[PBEsol, harmonic] NaLi2AlH6 [P-3]: lowest optical phonon at Γ (negative if imaginary) by PBEsol = 103 cm⁻¹, highest phonon at Γ without the LO shift by PBEsol = 1553 cm⁻¹, lowest phonon among the waves that double the cell (negative if imaginary) by PBEsol = 61 cm⁻¹, most imaginary phonon (negative, or 0 if there is none) by PBEsol = 0 cm⁻¹, top of the phonon spectrum by PBEsol = 1554 cm⁻¹, mean phonon frequency by PBEsol = 688 cm⁻¹
[PBEsol, harmonic] UO3 [P-1] (remark: relaxed again into space group P2/m, with a volume 14% larger than its try's): lowest optical phonon at Γ (negative if imaginary) by PBEsol = 59 cm⁻¹, highest phonon at Γ without the LO shift by PBEsol = 695 cm⁻¹, lowest phonon among the waves that double the cell (negative if imaginary) by PBEsol = -152 cm⁻¹, most imaginary phonon (negative, or 0 if there is none) by PBEsol = -152 cm⁻¹, top of the phonon spectrum by PBEsol = 796 cm⁻¹
[PBEsol, harmonic] YAgSe2 [P-3m1], element: Ag: lowest optical phonon at Γ (negative if imaginary) by PBEsol = 52 cm⁻¹, highest phonon at Γ without the LO shift by PBEsol = 203 cm⁻¹, lowest phonon among the waves that double the cell (negative if imaginary) by PBEsol = 31 cm⁻¹, most imaginary phonon (negative, or 0 if there is none) by PBEsol = 0 cm⁻¹, top of the phonon spectrum by PBEsol = 234 cm⁻¹, mean phonon frequency by PBEsol = 118 cm⁻¹
[PBEsol, harmonic] RbLiLu2O4 [R-3m], element: Li: lowest optical phonon at Γ (negative if imaginary) by PBEsol = 43 cm⁻¹, highest phonon at Γ without the LO shift by PBEsol = 532 cm⁻¹, lowest phonon among the waves that double the cell (negative if imaginary) by PBEsol = 27 cm⁻¹, most imaginary phonon (negative, or 0 if there is none) by PBEsol = -23 cm⁻¹, top of the phonon spectrum by PBEsol = 553 cm⁻¹
[PBEsol, harmonic] double perovskite Ba2NiMoO6, element: Ni: lowest optical phonon at Γ (negative if imaginary) by PBEsol = 122 cm⁻¹, highest phonon at Γ without the LO shift by PBEsol = 741 cm⁻¹, lowest phonon among the waves that double the cell (negative if imaginary) by PBEsol = 80 cm⁻¹, most imaginary phonon (negative, or 0 if there is none) by PBEsol = 0 cm⁻¹, top of the phonon spectrum by PBEsol = 741 cm⁻¹, mean phonon frequency by PBEsol = 307 cm⁻¹
[PBEsol, harmonic] Hf3Ir2PdAl3 [P-62m]: lowest optical phonon at Γ (negative if imaginary) by PBEsol = 101 cm⁻¹, highest phonon at Γ without the LO shift by PBEsol = 328 cm⁻¹, lowest phonon among the waves that double the cell (negative if imaginary) by PBEsol = -41 cm⁻¹, most imaginary phonon (negative, or 0 if there is none) by PBEsol = -41 cm⁻¹, top of the phonon spectrum by PBEsol = 337 cm⁻¹
[PBEsol, harmonic] NaVF6 [Fm-3m]: lowest optical phonon at Γ (negative if imaginary) by PBEsol = 13 cm⁻¹, highest phonon at Γ without the LO shift by PBEsol = 670 cm⁻¹, lowest phonon among the waves that double the cell (negative if imaginary) by PBEsol = 14 cm⁻¹, most imaginary phonon (negative, or 0 if there is none) by PBEsol = 0 cm⁻¹, top of the phonon spectrum by PBEsol = 745 cm⁻¹, mean phonon frequency by PBEsol = 289 cm⁻¹
[PBEsol, harmonic] K4Ti2Ta2O11 [R-3m], element: Ti: lowest optical phonon at Γ (negative if imaginary) by PBEsol = -35 cm⁻¹, highest phonon at Γ without the LO shift by PBEsol = 924 cm⁻¹, lowest phonon among the waves that double the cell (negative if imaginary) by PBEsol = -16 cm⁻¹, most imaginary phonon (negative, or 0 if there is none) by PBEsol = -35 cm⁻¹, top of the phonon spectrum by PBEsol = 968 cm⁻¹